- barium aluminum zirconium oxide BaAl$_{2}$ZrO$_{6}$ in R32: rigid-ion Morse (force field) cell volume per atom 10.9 A^3/atom
- RuO4 in C2/c, +0.8% uniaxial strain along [001]: r2SCAN+D3(BJ) lattice parameter a 9.137 angstrom, lattice parameter b 4.302 angstrom, unit-cell parameter c 8.338 angstrom, ρ 3.751 g/cm3, average nearest-neighbour interatomic distance 1.688 angstrom, shortest center-to-vertex distance in the O coordination polyhedron 1.688 angstrom [experiment: unstrained RuO4 (monoclinic, C2/c): density 3.29 g/cm³ (298 K)]
- barium manganese fluoride BaMnF$_{5}$ in P2$_{1}$2$_{1}$2$_{1}$: DFT (r2SCAN) maximum spin magnetic moment on a single atom 3.750 μB
- Ag$_{4}$AsF in R$\bar{3}$m: PET-MAD-S 1.6 (machine-learned potential) cell volume per atom 17.3 A^3/atom
- Ga3AsSb2 in Imm2: PBE0 computed E$_{g}$^dir 1.340 eV
- Ni$_{3}$Ag intermetallic in Fm$\bar{3}$m: DFT (PBEsol) DOS within ~0.2 eV of E$_{F}$ 1.634 states/eV per atom, average band velocity magnitude at E$_{F}$ 1.771 10⁵ m/s, spin polarization P close to the Fermi level -76.88 %, maximum spin magnetic moment on a single atom 0.634 μB
- GeSe in P63mc: MACE-MPA-0 (machine-learned potential) (remark: doubtful: it includes the strain energy of another functional's geometry) E − E$_{rocksalt}$ 118.5 meV atom⁻¹
- ordered ZnS$_{0.5}$Se$_{0.5}$ in R3m: HSE06@PBE computed energy gap 2.36 eV
- Na$_{2}$NbNO$_{6}$ in R32: MACE-MPA-0+D3(BJ) (machine-learned potential) lowest ω$_{opt}$(Γ) (< 0 if imaginary) -216.0 cm-1
- potassium indium hafnium oxide KInHf$_{2}$O$_{6}$ in P4/mmm: DFT (PBE) computed energy gap 0.16 eV
- BiSbS$_{3}$ in R3m, +3% uniaxial deformation along [1$\bar{1}$00], cell otherwise fixed: PBE+D3(BJ) average nearest-neighbour interatomic distance 2.738 angstrom, shortest center-to-vertex distance in the S coordination polyhedron 2.667 angstrom, longest S bond length in the first coordination shell 2.986 angstrom
- TiHfCN in Cm: PET-MAD-S 1.6 (machine-learned potential) cell volume per atom 11.0 A^3/atom
- Mg3Sb2 in P-3m1, -1% biaxial strain in the (11-20) plane: DFT (PBEsol) strain energy 1.233 meV atom⁻¹, average in-plane normal stress (+ tensile, − compressive) -0.747 GPa
- bismuth sodium titanate in P4mm: PW91 (remark: doubtful) average electron effective mass 1.05 mₑ
- cobalt disilicide in P$\bar{3}$m1, lattice parameters set to CoGe$_{2}$ values: WC magnetic moment per atom 0.00 μB/atom
- MnCoTe2 in Pmma: SevenNet-l3i5 (machine-learned potential) (remark: without LO-TO splitting) highest-frequency Γ mode without LO–TO splitting 231 cm-1
- LiFeAs2O7 in C2: DFT (PBE) maximum spin magnetic moment on a single atom 4.014 μB [experiment: ordered moment 4.28 μB (for Fe, incommensurate spiral structure, neutron powder diffraction)]
- HFeO$_{2}$ in P$\bar{1}$, under an applied pressure of 2 GPa: PBEsol+U computed energy gap 2.04 eV
- platinum nickel germanide PtNiGe in P6$_{3}$/mmc: PET-OMat-S (machine-learned potential) lowest ω$_{opt}$(Γ) (< 0 if imaginary) 14.48 cm-1
- rock-salt potassium hydride: GW (G0W0 from PBE) computed E$_{g}$^dir 6.108 eV
- Cs2TeI6 in Fm-3m: DFT (PBE) cell volume per atom 49.0 A^3/atom
- Pb2BiNbO6 in P4/mmm: DFT (PBEsol) formation energy per atom -1.53 eV/atom
- ordered Zr$_{0.75}$Ti$_{0.25}$Si in Pm, ε_[010] = -3%, uniaxial: DFT-LDA DOS within ~0.2 eV of E$_{F}$ 0.315 states/eV per atom
- PtNi$_{2}$ intermetallic in P$\bar{3}$m1: LAK (remark: doubtful: it includes the strain energy of another functional's geometry) formation energy per atom -0.02 eV/atom